Computed values

Within ωB97M-V//ωB97X-D3(BJ), the gas-phase EI fragmentation pathway InH(OH₂) + e⁻ → In(OH₂) + H⁺ + 2e⁻ (remark: not checked against measurements) is found to have a 0 K thermochemical threshold energy of 16.08 eV. Within PBE0-D3(BJ)//ωB97X-D3(BJ), the gas-phase dissociative electron attachment e⁻ + TiCl3(NMe2) → TiCl2(NMe2) + Cl⁻ (remark: not checked against measurements) is found to have a 0 K thermochemical threshold energy of 0.55 eV. Within r2SCAN-D4//ωB97X-D3(BJ), dissociative electron attachment to gas-phase SbO(OH) forming OH⁻ and SbO (remark: not checked against measurements) is found to have a 0 K thermochemical threshold energy of 2.02 eV. the IrH₂ + H⁻ channel of DEA to gaseous IrH₃ was studied in PBE0-D3(BJ)//ωB97X-D3(BJ) (remark: not checked against measurements), where its 0 K thermochemical threshold energy equals 2.49 eV. the La⁻ + OH channel in DEA to La(OH) in the gas phase was studied in ωB97M-V//ωB97X-D3(BJ) (remark: not checked against measurements; an atom's spin-orbit lowering may be too small), where its 0 K thermochemical threshold energy equals 5.18 eV. gas-phase dissociative attachment (e + WF₄(OH) → OH + WF₄⁻) was studied in PBE0-D3(BJ)//ωB97X-D3(BJ) (remark: not checked against measurements), where its 0 K thermochemical threshold energy equals 2.05 eV. Within CCSD(T)//ωB97X-D3(BJ), the electron-induced heterolytic cleavage SiHFCl → SiFCl⁺ + H⁻ in the gas phase (remark: not checked against measurements) is found to have a 0 K thermochemical threshold energy of 11.26 eV. the gas-phase dissociative electron attachment e⁻ + InH → In⁻ + H was studied in ωB97M-V//ωB97X-D3(BJ) (remark: not checked against measurements; an atom's spin-orbit lowering may be too small), where its 0 K thermochemical threshold energy equals 2.24 eV. the NH₂⁺ + Co(NH₂) + 2e⁻ fragmentation channel of gas-phase Co(NH₂)₂ under electron impact was studied in CCSD(T)//ωB97X-D3(BJ) (remark: not checked against measurements), where its 0 K thermochemical threshold energy equals 14.83 eV. Within ωB97M-V//ωB97X-D3(BJ), the gas-phase dissociative electron attachment e⁻ + CaMe → Ca + CH3⁻ (remark: not checked against measurements) is found to have a 0 K thermochemical threshold energy of 1.34 eV. the gas-phase dissociative ionization e⁻ + RhCp(CO)(PMe3) → RhCp(PMe3) + CO⁺ + 2 e⁻ was studied in r2SCAN-D4//ωB97X-D3(BJ) (remark: not checked against measurements; a ground state's spin is unsure), where its 0 K thermochemical threshold energy equals 16.65 eV. Within B2GP-PLYP-D3(BJ)//ωB97X-D3(BJ), the gas-phase dissociative ionization e⁻ + CMe4 → CH2tBu⁺ (rearranged) + H + 2 e⁻ (parent molecule: neopentane) (remark: this method's mean absolute error is over its lab check's limit) is found to have a 0 K thermochemical threshold energy of 10.71 eV. the gas-phase dissociative ionization e⁻ + SeH(iPr) → SeH⁺ + iPr + 2 e⁻ was studied in r2SCAN-D4//ωB97X-D3(BJ) (remark: not checked against measurements), where its 0 K thermochemical threshold energy equals 12.17 eV. Within PBE0-D3(BJ)//ωB97X-D3(BJ), the gas-phase dissociative electron attachment e⁻ + CH3CF3 → CF3 + CH3⁻ (parent molecule: 1,1,1-trifluoroethane) (remark: not checked against measurements) is found to have a 0 K thermochemical threshold energy of 4.29 eV. the gas-phase ion-pair formation e⁻ + Hnacnac → nacnac⁺ (rearranged) + H⁻ + e⁻ (parent molecule: N,N'-dimethyl-2,4-pentanediimine (enamine), nacnac: the neutral radical of the N,N'-dimethyl-2,4-pentanediiminato ligand) was studied in r2SCAN-D4//ωB97X-D3(BJ) (remark: not checked against measurements), where its 0 K thermochemical threshold energy equals 7.61 eV. Within ωB97M-V//ωB97X-D3(BJ), the gas-phase dissociative ionization e⁻ + RhF2Cl → RhF2⁺ + Cl + 2 e⁻ (remark: not checked against measurements) is found to have a 0 K thermochemical threshold energy of 12.63 eV. Within CCSD(T)//ωB97X-D3(BJ), e + IrOCl → Cl + IrO+ + 2e (dissociative ionization, gas phase) (remark: not checked against measurements; some of this molecule's thresholds have a large triples correction; spin-contaminated) is found to have a 0 K thermochemical threshold energy of 13.59 eV. the gas-phase dissociative ionization e⁻ + tBuF → CH3CFCH3 + CH3⁺ + 2 e⁻ (parent molecule: tert-butyl fluoride) was studied in CCSD(T)//ωB97X-D3(BJ), where its 0 K thermochemical threshold energy equals 13.66 eV. the polar dissociation of an isolated SiH(NH₂)₂ molecule to SiH(NH₂)⁺ and NH₂⁻ by electron impact was studied in CCSD(T)//ωB97X-D3(BJ) (remark: not checked against measurements), where its 0 K thermochemical threshold energy equals 10.50 eV. Within CCSD(T)//ωB97X-D3(BJ), the gas-phase dissociative electron attachment e⁻ + MgCl(OMe) → Mg(OMe) + Cl⁻ (remark: not checked against measurements) is found to have a 0 K thermochemical threshold energy of 1.27 eV. the gas-phase EI fragmentation pathway BH₂Br + e⁻ → BH₂ + Br⁺ + 2e⁻ was studied in CCSD(T)//ωB97X-D3(BJ) (remark: not checked against measurements), where its 0 K thermochemical threshold energy equals 16.19 eV. Within B2GP-PLYP-D3(BJ)//ωB97X-D3(BJ), the gas-phase dissociative electron attachment e⁻ + MgCl(NEt2) → MgCl + NEt2⁻ (remark: not checked against measurements) is found to have a 0 K thermochemical threshold energy of 2.34 eV. Within CCSD(T)//ωB97X-D3(BJ), the gas-phase dissociative electron attachment e⁻ + GaHBr2 → GaHBr⁻ + Br (remark: not checked against measurements) is found to have a 0 K thermochemical threshold energy of 1.64 eV. the gas-phase dissociative ionization e⁻ + GeMe2(SiH3) → GeMe2⁺ + SiH3 + 2 e⁻ was studied in CCSD(T)//ωB97X-D3(BJ) (remark: not checked against measurements), where its 0 K thermochemical threshold energy equals 9.87 eV. the electron-induced heterolytic cleavage AlFI₂ → AlI₂⁺ + F⁻ in the gas phase was studied in B2GP-PLYP-D3(BJ)//ωB97X-D3(BJ) (remark: not checked against measurements), where its 0 K thermochemical threshold energy equals 10.15 eV. Within r2SCAN-D4//ωB97X-D3(BJ), the gas-phase DEA reaction e⁻ + TiF → Ti⁻ + F (remark: not checked against measurements) is found to have a 0 K thermochemical threshold energy of 5.74 eV. the SBr + F⁻ channel of DEA to gaseous SFBr was studied in r2SCAN-D4//ωB97X-D3(BJ) (remark: not checked against measurements), where its 0 K thermochemical threshold energy equals 0.12 eV. Within PBE0-D3(BJ)//ωB97X-D3(BJ), the gas-phase dissociative ionization e⁻ + Ge(allyl)2 → Ge(allyl) + allyl⁺ + 2 e⁻ (remark: not checked against measurements) is found to have a 0 K thermochemical threshold energy of 10.12 eV. Within r2SCAN-D4//ωB97X-D3(BJ), the gas-phase dissociative ionization e⁻ + MoCp2Cl → MoCp2⁺ + Cl + 2 e⁻ (remark: not checked against measurements) is found to have a 0 K thermochemical threshold energy of 9.40 eV. the gas-phase dissociative ionization e⁻ + GeCl3(NMe2) → GeCl2(NMe2) + Cl⁺ + 2 e⁻ was studied in ωB97M-V//ωB97X-D3(BJ) (remark: not checked against measurements), where its 0 K thermochemical threshold energy equals 16.77 eV. the gas-phase dissociative ionization e⁻ + InH2(OiPr) → InH2 + OiPr⁺ (rearranged) + 2 e⁻ was studied in PBE0-D3(BJ)//ωB97X-D3(BJ) (remark: not checked against measurements), where its 0 K thermochemical threshold energy equals 8.86 eV. the gas-phase dissociative electron attachment e⁻ + MoCp(OH)2 → Mo(OH)2⁻ + Cp was studied in ωB97M-V//ωB97X-D3(BJ) (remark: not checked against measurements; a ground state's spin is unsure), where its 0 K thermochemical threshold energy equals 2.76 eV.